DFT results

When CaHf₅Pd in #11 is calculated with r2SCAN, the mass density is 10.80 g/cm^3, the decomposition energy (negative if stable) is 240 meV per atom, the cohesion energy is 5.42 eV atom⁻¹ and the Fermi-level density of states is 0.85 per eV per atom.
We ran r2SCAN on CrGa4Ge in Cm and found that its largest atomic magnetic moment is 2.03 μB, its magnetic polarization J is 0.00 T and its magnitude of the spin polarisation P at the Fermi energy is 0.00 %.
We ran r2SCAN on MgMn₂N₂(100) in #12 and found that its work function Φ is 3.98 eV.
We ran HSE06 on NaAlTe2 in Pmc21 and found that its calculated min. direct gap is 1.97 eV and its calculated band-gap energy (incl. SOC) is 1.95 eV.
We ran r²SCAN+rVV10 on IrWO5 in Pnma (remark: the magnetic order is undecided) and found that its largest atomic magnetic moment is 0.12 μB, its magnetic polarization J is 0.03 T and its magnitude of the spin polarisation P at the Fermi energy is 65 %.
When Sr₂Ta₄H₁₃(110) in #216 is calculated with r2SCAN (remark: perhaps lowered by a distortion), the E_surf is 1.20 J/m^2.
We ran r²SCAN+rVV10 on HfCr₆Te in #123 and found that its mass density is 8.30 g/cm^3, its decomposition energy (negative if stable) is 366 meV per atom, its cohesion energy is 3.80 eV atom⁻¹ and its Fermi-level density of states is 0.53 per eV per atom.
When Cu₃Ni₂Re₂O₁₂ in #201 is calculated with r²SCAN+U, the energy lowering from the most stable collinear to a non-collinear spin structure is 0.6 meV per magnetic atom, the noncollinear stabilization energy with the crystal structure held fixed is 0.6 meV per magnetic atom, the E(lowest coplanar or collinear) − E(noncoplanar) is 0.0 meV per magnetic atom, the energy gain of the lowest magnetic state found (collinear or noncollinear) over the trial's own order is 0.6 meV per magnetic atom, the angle between the nearest non-collinear spins is 55 deg and the net magnetic moment per magnetic atom with unconstrained spin directions is 0.00 μB.